Calculated properties

Sn2Rh (Fm-3m) by PET-OMAD-S (machine-learned potential) -> longitudinal wave velocity of the polycrystalline aggregate 3.993 km/s, polycrystalline transverse sound velocity 1.875 km/s, Debye characteristic temperature from elastic data 227.8 K
AgRb5O2Te (P4/mmm) by DFT (PBEsol) (remark: doubtful) -> directionally averaged hole effective mass (harmonic mean) 1.905 m_e
GaPd2AlSr (I-4m2) by PET-OMAD-S (machine-learned potential) -> G_VRH 21.53 GPa, Young's modulus (Voigt–Reuss–Hill average) 59.15 GPa, stiffness matrix element C11 99.94 GPa, stiffness matrix element C12 59.22 GPa, stiffness matrix element C13 68.82 GPa, stiffness matrix element C33 113.5 GPa
IrRbS2 (R3m) by GW (G₀W₀@r²SCAN) -> calculated band gap 2.13 eV
Al3YO6 (R3), +2.25% uniaxial strain along [0001], other dimensions held by BLYP -> energy difference ΔE with respect to the unstrained lattice 4.178 meV atom⁻¹, σ_uniaxial (tensile > 0) 5.893 GPa
Sr4As2BrI (R-3m) by DFT (r2SCAN) -> wavenumber of the lowest-lying optical phonon at the Brillouin zone centre (negative if imaginary) 34.64 cm^-1, mean high-frequency relative permittivity 5.185, n_avg (long-wavelength limit, mean over directions) 2.277
Zn3Ta (P4/mmm) by DFT (r2SCAN) -> average volume per atom 14.8 Å³/atom
RhCuS2 (R-3m) by r²SCAN-L -> formation enthalpy -0.46 eV per atom
GeSi9C2 (Pmm2), +1.6% uniaxial strain along [100] by PET-MAD-S 1.6 (machine-learned potential) (remark: without LO-TO splitting) -> highest phonon wavenumber at q = 0 (without LO–TO splitting) 652 cm^-1
PtCsO6I (P312) by DFT (r2SCAN) -> static εr 7.0
GaPtYSr (Amm2) by DFT (PBEsol) -> wavenumber of the lowest-lying optical phonon at the Brillouin zone centre (negative if imaginary) 78.83 cm^-1, λe-ph 0.488, 300 K electron mean free path 3.364 nm
CuRuMgSi (F-43m) by DFT (PBEsol) -> wavenumber of the lowest-lying optical phonon at the Brillouin zone centre (negative if imaginary) 148.8 cm^-1, λe-ph 0.474, 300 K electron mean free path 6.225 nm
Mg2SeTe (P3m1) by hybrid DFT (HSE06) -> average volume per atom 29.8 Å³/atom
Tl2MoNaF6 (Fm-3m), -1% biaxial strain in the (111) plane by DFT (r2SCAN) -> wavenumber of the lowest-lying optical phonon at the Brillouin zone centre (negative if imaginary) 20.04 cm^-1
Nb2TiSi2 (P4/mbm) by DFT (r2SCAN) -> average volume per atom 15.5 Å³/atom
cubic perovskite SrFeO3 (Pm-3m) by PET-OMat-S (machine-learned potential) -> highest zone-center phonon frequency of the computed cell 522.1 cm^-1
Ba2As (Fm-3m) by AM05 -> density of electronic states g(E) within roughly 0.2 eV on either side of the Fermi level 0.775 states/eV per atom, average electron speed at the Fermi level 3.572 10⁵ m/s
Al3GaPAs3 (Pmm2) by hybrid DFT (HSE06) -> average volume per atom 22.3 Å³/atom
Na2KP (Pmmn) by SCAN -> calculated min. direct gap 0.680 eV
Cu4LiNa3S4 (C2/m) by r²SCAN+D3(BJ) -> average volume per atom 16.4 Å³/atom
PtMgCaGe2 (I-4m2) by DFT (r2SCAN) -> density of electronic states g(E) within roughly 0.2 eV on either side of the Fermi level 0.278 states/eV per atom, Drude ħω_p (rms average over x, y and z) 4.412 eV, ab-plane unscreened plasma frequency 4.601 eV, ωp ∥ c 4.005 eV, directionally averaged resistivity–mean free path product 19.43 10⁻¹⁶ Ω m², in-plane ρλ product 18.16 10⁻¹⁶ Ω m²
PdBaO3 (P6_3mc) by GW (G₀W₀@r²SCAN) -> calculated min. direct gap 3.381 eV
FeScBa2O6 (Fm-3m) by DFT (r2SCAN) (remark: not the ground state) -> formation enthalpy -2.74 eV per atom
Cd8SeTe7 (P-4m2) by TASK -> directionally averaged hole effective mass (harmonic mean) 0.273 m_e